First-principles data

diamond cubic Si (Fd-3m, No. 227), Au_Si-F_i complex, charge -1, spin 1/2, about Cs symmetry, nucleus: Si with 4 Si at 2.35 to 2.36 Å, 3.79 Å from the atom with the most spin | HSE (remark: sensitive to the k-mesh; the isotropic part lacks core polarization) | isotropic hyperfine constant a(²⁹Si): -27.9 MHz | anisotropic ²⁹Si hyperfine constant b (A∥ = a + 2b): -3.85 MHz
α-quartz SiO2, Ge_Si-Ge_Si complex, charge -1, spin 1/2, about C1 symmetry, nucleus: Si with 4 O at 1.58 to 1.63 Å, 3.2 Å from the atom with the most spin | r2SCAN on HSE06 geometries (remark: this charge is never the stable one; the isotropic part lacks core polarization) | isotropic hyperfine constant a(²⁹Si): -21.0 MHz | anisotropic ²⁹Si hyperfine constant b (A∥ = a + 2b): -1.02 MHz
beta-Si3N4 (P63/m), Cr on Si's site, charge 0, spin 1, about Cs symmetry, nucleus: Si with 4 N at 1.73 to 1.74 Å, 3.12 Å from the atom with the most spin, mean of 2 alike | PBEsol on HSE06 geometries (remark: the isotropic part lacks core polarization) | isotropic hyperfine constant a(²⁹Si): -12.8 MHz | anisotropic ²⁹Si hyperfine constant b (A∥ = a + 2b): -1.07 MHz
4H-SiC (P63mc), B on C's site next to F on C's site, 4H polytype, charge +1, spin 1/2, on the quasi-cubic site of C and the quasi-cubic site of C, about C1 symmetry, nucleus: Si with 4 C at 1.87 to 1.89 Å, 2.91 Å from the atom with the most spin | HSE (remark: this charge is never the stable one; the isotropic part lacks core polarization) | isotropic hyperfine constant a(²⁹Si): -31.7 MHz | anisotropic ²⁹Si hyperfine constant b (A∥ = a + 2b): -1.88 MHz
sinoite (Si2N2O), Va_N, charge 0, spin 1/2, about C1 symmetry, nucleus: Si with 1 O at 1.63 Å and 2 N at 1.72 to 1.75 Å, 3.22 Å from the atom with the most spin | r2SCAN on HSE06 geometries (remark: a lower, rearranged state exists; the state is in doubt; the isotropic part lacks core polarization) | isotropic hyperfine constant a(²⁹Si): -358 MHz | anisotropic ²⁹Si hyperfine constant b (A∥ = a + 2b): -20.7 MHz
zinc-blende SiGe (F-43m), interstitial Fe, an ordered alloy, charge 0, spin 1, about Td symmetry, nucleus: Si with 4 Ge at 2.40 Å, 9.9 Å from the atom with the most spin, mean of 12 alike | PBEsol on HSE06 geometries (remark: the isotropic part lacks core polarization) | isotropic hyperfine constant a(²⁹Si): 1.25 MHz | anisotropic ²⁹Si hyperfine constant b (A∥ = a + 2b): 0.09 MHz
α-Al2O3 (R-3c, No. 167), Si_Al-Va_Al complex, charge 0, spin 1, about C1 symmetry, nucleus: Si with 6 O at 1.75 to 1.88 Å, part of the defect, 3.8 Å from the atom with the most spin | DD-PBE0 on HSE06 geometries (remark: the isotropic part lacks core polarization) | isotropic hyperfine constant a(²⁹Si): 0.32 MHz | anisotropic ²⁹Si hyperfine constant b (A∥ = a + 2b): -0.19 MHz